Computed values

Sr5CaSnGeO2 in Amm2 / SevenNet-0 (machine-learned potential) / bulk modulus: 44 GPa